| compound | space group | system | theory | remark | result |
|---|---|---|---|---|---|
| H2 adsorbate on Al-terminated Al3Ti(110) bearing 6.4 I atoms nm⁻² | - | 1.4 nm² cell | r²SCAN+rVV10//rev-vdW-DF2 | the same calculation in rev-vdW-DF2 missed its lab check on clean surfaces; the layer has a lower arrangement that the search missed | adsorbate binding energy (negative = attractive) -0.05 eV; change in adsorption energy relative to the clean surface (positive = weaker binding) 0.00 eV |
| MgZnO2 in space group Pmc2₁ doped to 1.3×10²¹ cm⁻³ with Nb on the Mg sublattice (6.25% of sites) | - | ordered alloy, periodic array of neutral dopants, at the undoped r2SCAN lattice, no spin-orbit coupling | LAK on r²SCAN geometries | not checked against measurements | εF − εc 1.063 eV |
| low quartz (SiO2) | - | F interstitial adjacent to a Hf-on-Si substitution, net spin 1 μB at charge 0 and 0 μB at charge -1, in a metastable form at charge -1 | HISS | such values missed their lab check | relaxation energy in charge state 0, from the equilibrium geometry of charge state -1 1.72 eV; mean number of phonons emitted (Huang–Rhys factor) on relaxing in charge state 0 from the charge -1 geometry 46; ħΩ (charge 0, 0/-1 configuration coordinate) 32 meV; relaxation energy in charge state -1, from the equilibrium geometry of charge state 0 2.10 eV; mean number of phonons emitted (Huang–Rhys factor) on relaxing in charge state -1 from the charge 0 geometry 56; ħΩ (charge -1, 0/-1 configuration coordinate) 33 meV |
| V-doped β-Ga2O3 (C2/m, 4.17% of Ga sites substituted, 1.6×10²¹ cm⁻³) | - | periodic array of neutral dopants, site beside 6 O, at the undoped r2SCAN lattice, site symmetry m, no spin-orbit coupling | HSE06 on r²SCAN geometries | not checked against measurements; other states lie between the host-like edges | calculated energy gap change due to doping, between the band edges of host character 0.124 eV; calculated E_LUMO − E_HOMO of the doped cell over the sampled k-points 2.586 eV |
| bare Rh(111) | - | ordered monolayer of the phosphonic acid C18H39O3P (R-PO(OH)2 → RPO3H* + ½ H2, R = octadecyl), 4.02 molecules per nm², 1 per cell | optB88-vdW on rev-vdW-DF2 geometries | not checked against measurements | reaction energy per molecule relative to the uncoated surface and gas-phase molecules (negative = favorable) -3.68 eV |
| gaseous V(NHMe)4⁻ | - | triplet, anion of: tetrakis(methylamido)vanadium | r²SCAN-D4//ωB97X-D3(BJ) | the singlet is spin-contaminated, so the true gap is probably about twice this | ΔE_elec(singlet − triplet) 0.39 eV |
| gaseous InCl3(PH3) | - | name: trichloro(phosphine)indium | G0W0@ωB97X-D3(BJ)//ωB97X-D3(BJ) | not checked against measurements | binding energy of occupied level 8, counted from the highest, with levels of like energy grouped 23.7 eV; binding energy of occupied level 9, counted from the highest, with levels of like energy grouped 24.4 eV; binding energy of occupied level 10, counted from the highest, with levels of like energy grouped 25.5 eV; binding energy of occupied level 11, counted from the highest, with levels of like energy grouped 25.9 eV |
| amorphous InGaO_x (In/Ga = 2/1) | - | O atom (bonded to 3 In and 1 Ga; 3.72 Å from the defect) at interstitial H (charge +1; as a hydroxyl; nearest metals In at 2.5 Å, In at 2.5 Å, In at 2.8 Å, In at 3.0 Å and In at 3.1 Å) | DFT (r2SCAN) | such values missed their lab check; a learned potential made the glass | NQCC C_Q for ¹⁷O -2.22 MHz; asymmetry ηQ of the quadrupole coupling tensor 0.65 |
| CH3CH(CH3)NCHCH3 surface species on NiSi(010) with Ni and Si in the outermost layer (axis lengths b < a < c) | - | - | rev-vdW-DF2 | - | ZPE change on adsorption 0.06 eV; q_Bader(ads) -1.25 e; adsorption-induced work function shift Δφ for a surface area of 1.16 nm² per adsorbate -0.70 eV; highest harmonic vibrational frequency of the adsorbate 3035 cm-1 |
| amorphous In-Ga-Zn oxide (In:Ga:Zn = 2:1:2) | - | O atom (of those within 4 Å) whose 1s level changes most at an O vacancy (charge +2) | r²SCAN with half a core hole | such values missed their lab check; a learned potential made the glass; some sites include a lasting rearrangement of the glass | mean O K-edge absorption onset over 31 sites (cross-section threshold 0.25 Mb, 1 eV broadening, calibrated to the measured ZnO peak) 531.56 eV; lower end of the range of oxygen K-edge onsets across 31 sites (defined at 0.25 Mb, 1 eV spectral broadening, energy axis calibrated with the measured ZnO peak) 530.07 eV; 31-site maximum of the O K-shell photoabsorption threshold Eth (0.25 Mb crossing, 1 eV smearing, calibrated to the experimental ZnO peak position) 532.50 eV; site-to-site variation in the oxygen K-edge onset (1σ, 31 sites) 0.55 eV; average O K-edge XAS onset for the 3 atoms with 2 In and 1 Ga nearest neighbors (σ_abs = 0.25 Mb, 1 eV broadening, calibrated against the measured peak of ZnO) 531.36 eV; O K-edge onset for O bonded to 2 In + 1 Ga + 1 Zn (σ = 0.25 Mb, 1 eV broadening, calibrated to expt. ZnO peak, avg. of 5 sites) 531.78 eV |
| rearranged form of fluorinated monoclinic HfO2(-111), with F, then modified (O replaced by 2 F: 0.8 per nm²) | - | recoil ejection of HfF3 from the surface, kick along the outward normal to the group HfF3 as a whole, which has 3 Hf-F bonds to the surface and whose Hf lies 1.07 Å below the highest atom, 1.31 nm² cell at 0 K | r²SCAN molecular dynamics | not checked against measurements; it probably comes clear as an ion, and the cost of making it neutral is counted; may be off, as the trajectory didn't conserve energy well; the threshold for a recoil of one of its atoms alone could be quite different | recoil ejection threshold 9.31 eV; threshold recoil energy divided by the unrelaxed removal energy 1.02 |
| (Gd_Hf, V_O) defect pair at the 180° domain wall parallel to (100) in the polar orthorhombic Pca2₁ phase of Hf0.5Zr0.5O2 | - | with the tetragonal pattern reversed and the polar layers in register, cations ordered in planes that alternate along c, charge +1, defect at (0, 0, 0) and (0.25, -0.25, 0.25) of the non-polar parent's cell, 3-fold O site, one defect per 51 Å² of wall | LDA on r²SCAN+rVV10 geometries | not checked against measurements; the wall slides freely from some places; uncorrected for its images' field, which can attract the wall | defect binding energy at the domain wall, where positive values favour binding 1.216 eV |
| amorphous oxide with a metal composition of In:Ga:Zn = 2:1:3 | - | In atom (with a share of the trapped electrons; neighbours O at 2.16, 2.20, 2.25 and 2.29 Å; nearest metal Ga at 2.70 Å; 5.56 Å from the defect) at an O vacancy holding one H (charge -1; as H on metal; the missing O was bonded to 2 In, 1 Ga and 1 Zn; nearest metals In at 2.0 Å, In at 2.2 Å, Zn at 2.5 Å, Ga at 3.0 Å and Zn at 3.1 Å) | LAK on r²SCAN geometries | such values missed their lab check, which had only other elements; a learned potential made the glass; metals trap two of the electrons, and in HSE06 such forms are almost never as stable as charge +1; the sign means little, as η is near 1 | C_Q(¹¹⁵In) -243 MHz; asymmetry ηQ of the quadrupole coupling tensor 0.99 |
| water-induced In–As bond scission in aqueous In(OH)2(H2O)-AsH2 (a molecular model of InAs) | - | no further explicit waters, etchant at 1 mol/L, hydrolysis | LC-ωPBE-D3(BJ)/SMD//B3LYP-D4 | this method missed its lab check; includes the metal's uptake of water; the metal may hold too few waters | Gibbs free energy of association of the separated reactants into the reactant complex at 25 °C 6.4 kJ/mol; ΔG(TS1) relative to reactants at infinite separation, 2 H transfers, 25 °C 100.5 kJ/mol; ΔG of INT relative to isolated reactants at 25 °C (bond uncleaved, no new non-water ligand on the metal) 42.3 kJ/mol; relative Gibbs energy of the post-reaction complex (25 °C, separated reactants as zero) 59.1 kJ/mol |
| amorphous In-Zn oxide (In:Zn = 1:2) | - | Zn atom (with a share of the trapped electrons; neighbours O at 1.98, 2.00 and 2.01 Å; nearest metal In at 2.58 Å; 1.82 Å from the defect) at an O vacancy (charge 0; the missing O was bonded to 2 In and 2 Zn; nearest metals In at 1.8 Å, Zn at 1.8 Å, Zn at 2.5 Å, In at 2.7 Å and Zn at 3.1 Å) | r²SCAN ΔSCF | not checked against measurements; a learned potential made the glass | core-electron binding energy shift ΔCEBE of Zn 2p from the Zn mean in the defect-free film 0.12 eV |
| the gas-phase dissociation Ru(CO)2(tBu-dad) → Ru(CO)(tBu-dad) + CO | - | tBu-dad: 1,4-di-tert-butyl-1,4-diazabutadiene | ωB97M-V//ωB97X-D3(BJ) | not checked against measurements; a ground state's spin is unsure | bond strength (BDE, 0 K) 1.84 eV |
| a bilayer of BiTeI (Te-Bi-I from the bottom) in AbC CaB stacking | - | sites lettered from the bottom, anions in capitals | rev-vdW-DF2 | not checked against measurements; sensitive to the choice of valence shells | ΔE relative to AbC AbC stacking 96.92 meV per unit cell; spacing of the atomic planes bounding the van der Waals gap 3.975 Å |
| Ti3SiC2 | P63/mmc | Li migration by the vacancy mechanism, on Si's site, paired with a vacancy of Si | PBEsol on r²SCAN geometries | not checked against measurements | binding energy of the solute–vacancy pair (positive values mean binding) -0.01 eV |
| O vacancy with added H and OH near the interface of SiO2 on the polar faces of 4H-SiC | - | 0.9 Å into the amorphous SiO2 from interface 1, the Si face, (0001), of 4H-SiC against SiO2 | DFT (r2SCAN) | one site in one model; this method missed its lab check | d(O-H), q = +1 1.009 Å; harmonic O-H bond-stretching frequency, q = +1 2920 cm-1; harmonic O-D stretching-mode wavenumber in the +1 charge state 2126 cm-1 |
| fluorinated alpha-Al2O3(0001), 10.2 F/nm² | - | ligand transfer F* + BCl3 → Cl* + BFCl2, which hands Cl to a top Al atom (originally bonded to 2 O and 2 F; already with 1 Cl in place of as many F), 1.37 nm² cell | ωB97M-V//r²SCAN+rVV10 | not checked against measurements; the starting surface has a lower form | adsorption energy of the reactant in the initial state, negative when bound -0.52 eV; ΔEr from isolated reactants to desorbed products 0.62 eV; energy of the adsorbed product state with respect to the separated reactants 0.27 eV; desorption energy of the gaseous reaction product 0.34 eV |
| AlN | - | H interstitial adjacent to a Hf-on-Al substitution, charge -1, spin 1/2, about C1 symmetry, nucleus: Al with 4 N at 1.88 to 1.90 Å, 3.2 Å from the atom with the most spin | DD-PBE0 on HSE06 geometries | - | Voronoi spin population of the atom 0.007 electrons |
| amorphous oxide with a metal composition of In:Ga:Zn = 10:1:1 | - | Ga atom (bonded to 6 O; to 5 O without the defect; 2.84 Å from the defect) at interstitial H (charge -1; as a hydroxyl; nearest metals In at 2.5 Å, In at 2.7 Å, In at 2.8 Å, Ga at 2.8 Å and Ga at 2.9 Å) | LAK on r²SCAN geometries | such values missed their lab check; a learned potential made the glass; it may ionize in a larger cell; metals trap two of the electrons, and in HSE06 such forms are almost never as stable as charge +1 | NQCC C_Q for Ga-71 19.4 MHz |
| amorphous oxide with a metal composition of In:Ga:Zn = 4:1:1 | - | In atom (bonded to 5 O; to 6 O without the defect; 2.38 Å from the defect) at an O vacancy (charge 0; the missing O was bonded to 2 In, 1 Ga and 1 Zn; nearest metals Zn at 1.7 Å, Ga at 1.7 Å, In at 2.4 Å, In at 2.4 Å and Ga at 3.3 Å) | DFT (r2SCAN) | not checked against measurements; a learned potential made the glass; with the core hole its sign may differ | initial-state In 1s core-level binding energy shift relative to the In average in the defect-free film 0.44 eV; initial-state indium 1s core-electron binding energy minus that of the same atom without the defect 0.38 eV |
| zinc-blende GaP | F-43m | Zn on Ga's site next to a vacancy of P, charge 0, atom: P with 1 Zn at 2.29 Å and 3 Ga at 2.34 to 2.36 Å, 2.3 Å from the defect | DFT (r2SCAN) | the vacancy's electrons may be shared out unevenly | ground-state partial charge on phosphorus from Bader analysis -0.81 e; change in P Bader charge relative to the perfect crystal -0.01 e |
| MgO | Fm-3m | Ga on Mg's site next to Ti on Mg's site, in its lowest form at each charge | hybrid DFT (HSE06) | the pair may not be bound; the supercell may bias an open shell's anisotropy; not checked against measurements | change in charged-state formation energy at EF = VBM, q = +2, hydrostatic ΔV/V = -1.5% 49 meV; change in charged-state formation energy at EF = VBM, q = +2, hydrostatic ΔV/V = +1.5% -45 meV; strain-induced change in formation energy of the defect in charge state +2 with the Fermi level at the valence band maximum, most favourable orientation, (001) biaxial strain of -2% 169 meV; strain-induced change in formation energy of the defect in charge state +2 with the Fermi level at the valence band maximum, most favourable orientation, (001) biaxial strain of +2% -75 meV; change in defect formation energy at -1% strain under uniaxial stress along [110] for charge state +2, most favorable orientation, Fermi level at the VBM 80 meV; change in defect formation energy at +1% strain under uniaxial stress along [110] for charge state +2, most favorable orientation, Fermi level at the VBM 55 meV |
| amorphous GaZnO_x (Ga/Zn = 5/1) | - | O atom (bonded to 2 Ga and 1 Zn; to 3 Ga without the defect; 3.49 Å from the defect) at interstitial H (charge +1; as a hydroxyl; nearest metals Ga at 2.4 Å, Zn at 2.5 Å, Zn at 2.5 Å, Ga at 2.6 Å and Ga at 2.8 Å) | HSE06 on r²SCAN geometries | such values missed their lab check; a learned potential made the glass | NQCC C_Q for ¹⁷O 3.38 MHz |
| saddle point for the gas-phase Nb(NH2)Cl4 + NH3 → Nb(NH2)2Cl3 + HCl protonolysis reaction | - | singlet path | ωB97X-D3(BJ) | - | unsigned imaginary frequency νi 106 cm-1; sum of Hirshfeld charges on the atoms of the first reactant 0.03 e |
| Pb-substituted 4H-SiC (P63mc, 2.78% of Si atoms replaced, dopant density 1.3×10²¹ cm⁻³) | - | periodic array of neutral dopants, site beside 4 C (hexagonal), at the undoped r2SCAN lattice, site symmetry 3m, no spin-orbit coupling | DFT (r2SCAN) | not checked against measurements; another form is close in energy, and other methods may prefer it | doping-induced shift of the lowest sublevel of the split valence band edge -0.381 eV; weight of the lowest split VBM level in the spectral function 19 %; change in energy with doping of the next-to-lowest level arising from valence band edge splitting 0.086 eV; spectral weight in the next-to-lowest level arising from valence band edge splitting 78 % |
| α-In2Se3-type monolayer of Ga2SeTe2 (Te-Ga-Se-Ga-Te from the bottom) | - | in a form with sixfold metals and the middle anion centred (AbCaB), on the polar form's lattice | r²SCAN+rVV10 | not checked against measurements; the gap closes away from the polar form, so it's sensitive to the k-mesh; the polar form has no barrier to reversal | energy relative to the polar form 706.44 meV per 5-atom cell |
| cubic In2O3 | - | vanadium-on-In substitution, charge 0, spin 1, on the In site with 6 O at a mean 2.19 Å, about C2 symmetry, nucleus: In with 6 O at 2.13 to 2.24 Å, 3.82 Å from the atom with the most spin, mean of 2 alike | hybrid DFT (HSE06) | the isotropic part lacks core polarization | smallest-magnitude principal component of the indium-115 hyperfine interaction 12.9 MHz; indium-115 hyperfine tensor eigenvalue with the second-largest absolute value 13.0 MHz; largest-magnitude principal value of the ¹¹⁵In hyperfine tensor 14.7 MHz |
| glassy Ga2O3 | - | Ga atom (bonded to 4 O at 1.81 to 1.88 Å), defect-free, quenched sample 7 | DFT (r2SCAN) | such values missed their lab check; a learned potential made the glass | NQCC C_Q for Ga-71 -20.7 MHz; asymmetry ηQ of the quadrupole coupling tensor 0.60 |
| gas-phase formation of CrO2(CH3O)Cl and HCl from CrO2Cl2 and CH3OH by protonolysis | - | - | r²SCAN-D4//ωB97X-D3(BJ) | the same calculation in ωB97M-V missed its lab check on activation energies | activation enthalpy ΔH‡ at 298 K for the singlet pathway from isolated reactants 40.5 kJ/mol |